When F_O in cubic O3Re in Pm-3m (on 1 of 24 sublattice sites) is calculated with DFT (PBEsol), the substitutional energy is -0.46 eV.
When Si_Al (site 1 of 2) in ordered Ga0.2Al0.8P in Cm (on 1 of 12 sublattice sites) is calculated with SevenNet-0 (machine-learned potential), the substitutional energy is 1.09 eV.
We ran DFT (PBE) on Ti substituting for Sc in ScTaO4 in C2/c (1 in 4) and found that its substitutional energy is 2.45 eV.
When Zn_Cu (site 1 of 3) in Ag3AlCu3Sn in Pm (on 1 of 12 sublattice sites) is calculated with PET-OMAD-S (machine-learned potential), the substitutional energy is -0.13 eV.